DFT results

* reaction Si(OSiH3)(OH)F-OSiH3 + HF + H3PO4 (aq, Si-O cleavage, SiO2 cluster model), microsolvated by 3 additional H2O, c(preassociated etchant) = 1 mol/L, associative path: PBE0-D3(BJ)/SMD//B3LYP-D4 (remark: this method missed its lab check) ΔG‡(25 °C, largest rise from reactants or any earlier minimum) 41.8 kJ mol⁻¹, log10 of the Eyring rate constant per bond (s⁻¹) at 25 °C and 1 M preassociated etchant 5.5
* initially bare bixbyite Y2O3(111), after replacing 4.6 O per nm² by 2 Br each, 1.94 nm² cell: HSE06//r2SCAN+rVV10 (remark: a rebuilt layer, which a real surface needn't reach) surface-modification-induced change in vacuum level relative to the electrostatic potential at the slab center 1.51 eV
* Si–C bond cleavage in the SiC or SiCO cluster model Si(OH)2F-CH2SiH3 by NH2O⁻ in aqueous solution, explicit solvation by 3 further H2O, 1 mol dm⁻³ etchant, by an associative mechanism: r2SCAN-D4/SMD//B3LYP-D4 (remark: this method missed its lab check) relative Gibbs energy of the post-reaction complex (25 °C, separated reactants as zero) -100.5 kJ mol⁻¹
* O-modified Al(111) (3.6 O nm⁻² added to the bare surface), recoil ejection of AlO from the surface, AlO with its shared ligands kicked outward normal to the surface, its Al bonded to 6 surface Al and 1 surface O atoms, its O atoms making 2 bonds to surface Al, Al 0.61 Å under the uppermost atom, 0.83 nm², 0 K, one run at 12.33 eV recoil: r2SCAN molecular dynamics F_restoring on AlO at t = 63.91 fs 1.79 eV/Å, F_restoring on AlO at t = 77.68 fs 1.46 eV/Å, F_restoring on AlO at t = 93.59 fs 1.01 eV/Å, F_restoring on AlO at t = 112.84 fs 0.49 eV/Å, F_restoring on AlO at t = 133.06 fs 0.25 eV/Å, F_restoring on AlO at t = 152.97 fs 0.27 eV/Å
* a-InZnO (In:Zn = 2:1), O atom (bonded to 4 In; 2.71 Å from the defect) at an O vacancy holding two H (charge 0; as two H on metals; the missing O was bonded to 4 In; nearest metals In at 2.1 Å, In at 2.3 Å, In at 2.4 Å, In at 2.8 Å and Zn at 3.7 Å): r2SCAN meta-GGA (remark: not checked against measurements; a learned potential made the glass; with the core hole its sign may differ) initial-state contribution to the O 1s binding energy shift from the average over O atoms in the defect-free film 0.23 eV, initial-state oxygen 1s core-electron binding energy minus that of the same atom without the defect -0.18 eV
* clean rutile TiO2 (110) surface, ordered monolayer of the carboxylic acid C7HF5O2 (R-COOH → RCOO* + H*, R = pentafluorophenyl, H* on a surface anion), grafting density 3.49 molecules/nm², 2 per simulation cell: r2SCAN+rVV10 on rev-vdW-DF2 geometries (remark: this kind of calculation missed its lab check; sensitive to the slab's thickness; such changes were mostly too negative) WF shift vs. uncoated substrate (flat-band vacuum-level step) 0.05 eV
* Si(110) with an on-top H monolayer (one per top Si) plus an additional 4.8 HCl per nm², recoil ejection of Cl from the surface, kick along the outward normal to the Cl atom, which has 1 Cl-Si bond to the surface and is outermost, 1.25 nm² cell at 0 K, one trajectory after a recoil of 4.766 eV, the departing fragment being the kicked atoms with any ligands that hung on them, less any that have broken away: r2SCAN molecular dynamics total on-site magnetic moment of the departing fragment's atoms at 10.27 fs 0.00 Bohr magnetons, total on-site magnetic moment of the departing fragment's atoms at 22.5 fs 0.00 Bohr magnetons, total on-site magnetic moment of the departing fragment's atoms at 37.9 fs 0.00 Bohr magnetons, total on-site magnetic moment of the departing fragment's atoms at 62.1 fs 0.00 Bohr magnetons, total on-site magnetic moment of the departing fragment's atoms at 106.1 fs 0.03 Bohr magnetons, total on-site magnetic moment of the departing fragment's atoms at 178.22 fs 0.06 Bohr magnetons
* Aurivillius-phase SBT (Cmc21), C at the Bi position: r2SCAN with HSE06 band edges (remark: a charge may not be stable; a further charge may be stable; this method missed its lab check) highest stable charge q 1 e, lower end of the stable charge-state range -1 e